hybrid DFT (HSE06) gives InScY<sub>6</sub>N<sub>8</sub> [P2/m, #10] (-1.5% (100) biaxial strain, out-of-plane dimension fixed) a calculated smallest direct gap of 1.424 eV.
DFT-PBEsol predicts that LaFeNb2O7Br [P4/mmm] has a net magnetic moment of 0.4 μB per atom.
PET-OMAD-S+D3(BJ) (machine-learned potential) gives Bi<sub>2</sub>SrO<sub>4</sub> [C2/m, #12] a volume of 16 Å³ per atom.
SOGGA predicts that TaAs [I41md] (+1.8% shear strain between [110] and [001]) has an energy relative to the unstrained cell of 1.455 meV/atom and a shear stress of 1.512 GPa.
hybrid DFT (HSE06) predicts that Mo2O2ICl7 [P1] (+0.75% biaxial strain in the (100) plane) has a calculated smallest direct gap of 1.280 eV.
DFT (r2SCAN) gives monoclinic AgCNS ([100]–[010] shear strain: +6.75%) a mean electron effective mass of 0.75 electron masses.
MS-PBEl predicts that Mn<sub>2</sub>PdFeN [P4/mmm, #123] (remark: doubtful) has a formation energy of -0.3 eV per atom.
hybrid DFT (HSE06) gives CoRuAl [P3m1] (on the lattice of CoAgAl) (remark: doubtful: the cell isn't fully relaxed) a calculated band gap of 0.0 eV.